First-principles data

When the TS of the ligand exchange WH3Cl2(g) + AlH3(g) → WH4Cl(g) + AlH2Cl(g) (doublet path, step 1 of 2) is calculated with ωB97X-D3(BJ), the net spin population on the first reactant's atoms is 0.91.